First-principles data

DFT-r2SCAN gives substitutional S on the Se site (site 2 of 2) in La8GeSe7 (space group I4/mmm) (1 out of 14) a substitution energy E_sub of -0.31 eV.
DFT-HSE06 predicts that the BiGaTeO6(11-20) surface (space group P312) (slab thickness = 7.8 Å) has an E_vac − E_VBM of 7.84 eV.